First-principles data

When Li6Cl4IBr (Cmmm) is calculated with DFT (PBEsol), the calculated density is 2.867 g/cc, the nearest-neighbor distance averaged over all atoms is 2.513 Å, the lattice parameter a is 5.356 Å, the b is 15.78 Å, the unit-cell parameter c is 5.350 Å and the average distance d_avg from Br to the 6 nearest atoms is 2.691 Å.

When the (101̄0) surface of wurtzite H₄NF (3.8 Å thick film) is calculated with HSEsol, the calculated energy band gap is 7.30 eV.

We ran DFT (PBE) on tetragonal NiPt₂Fe (No. 123) and found that its average DOS within approximately ±0.2 eV of the Fermi level is 1.127 states/eV per atom, its avg. Fermi velocity vF is 3.357 10⁵ m/s, its spin polarisation of the electronic states near the Fermi level is -45.37 % and its maximum atom-resolved spin moment is 2.959 Bohr magnetons.

When the (112̄0) surface of CuPt-ordered Ga₀.₅Al₀.₅As (No. 160) (16.0 Å thick film) is calculated with optB88-vdW, the E_vac − E_CBM is 4.36 eV.

We ran SevenNet-l3i5 (machine-learned potential) on trigonal HfTi₂CN₂ (No. 164) and found that its bulk modulus K is 231 GPa.

We ran PBE+D3(BJ) on a sheet of trigonal CdGeI₆ (No. 149) (1L) and found that its energy of cleavage is 0.20 J m-2.

We ran revTPSS on Si5Ge3 (P1) (remark: doubtful: it includes the strain energy of another functional's geometry) and found that its heat of formation is 0.13 eV/atom.

We ran DFT (r2SCAN) on tetragonal ordered Sc₀.₅Al₀.₅N (No. 123) and found that its calculated density is 4.146 g/cc, its nearest-neighbor distance averaged over all atoms is 2.153 Å, its average distance d_avg from Sc to the 6 nearest atoms is 2.155 Å and its average distance d_avg from Al to the 6 nearest atoms is 2.155 Å.

When the (101̄1) surface of rhombohedral elemental bismuth (14.8 Å thick film) is calculated with DFT (PBEsol), the E_surf is 0.36 J m-2. In experiments on Bi (phase not stated), the mean surface energy is 0.55 J/m² (523 K).

We ran r2SCAN+rVV10 on monoclinic CoC₂N₂S₂ (No. 12) and found that its heat of formation is 0.06 eV/atom. Experimentally, CoC2N2S2 (C2/m) has a formation enthalpy of 101 kJ/mol, or 0.15 eV/atom (298 K).

We ran DFT-LDA on the (010) surface of CoNiSi2 (Pmn21) (15.6 Å film) and found that its average DOS within approximately ±0.2 eV of the Fermi level is 0.557 states/eV per atom.

When the (010) surface of orthorhombic NiCoB₂ (No. 38) (5.7 Å thick film) is calculated with DFT (PBE) (remark: doubtful: it includes the strain energy of another functional's geometry), the E_surf is 2.84 J m-2.